Calculated properties

Calculations on the reaction SiFCH3* → SiCH3* + F* on Si-terminated C54-TiSi2(111) with optB88-vdW//rev-vdW-DF2 (remark: the same calculation in rev-vdW-DF2 missed its lab check) yield an E_TS − E_IS, with the adsorbed reactant as initial state of 0.78 eV.
With optB88-vdW//rev-vdW-DF2, we obtain for decomposition of adsorbed CH2CC to adsorbed CH2C and adsorbed atomic carbon on the Ru(0001) surface (remark: the same calculation in rev-vdW-DF2 missed its lab check) an E_TS − E_IS, with the adsorbed reactant as initial state of 1.03 eV.
With optB88-vdW//rev-vdW-DF2, we obtain for MoOCl4* → MoCl4* + O* on Mo(110) with 10.7 × 10¹⁴ O atoms/cm² present beforehand (1.12 nm² cell) (remark: the same calculation in rev-vdW-DF2 missed its lab check on clean surfaces' barriers; the layer rearranges into a higher form than its reference, and a lower one may exist; a pose with a barely broken bond is lower; an adsorbed state may be short-lived; it may split as it lands; the layer has a lower arrangement that the search missed; the barrier may be far too high, as the path may not begin at the reactant's lowest pose) an E_TS − E_IS, with the adsorbed reactant as initial state of 0.93 eV.
Calculations on N2H4(a) → NH2NH(a) + H(a) on the Rh(211) facet with rev-vdW-DF2 (remark: this method missed its lab check) yield an E_TS − E_IS, with the adsorbed reactant as initial state of 0.73 eV and an energy of the activated complex relative to the reactant in the gas phase of -1.06 eV.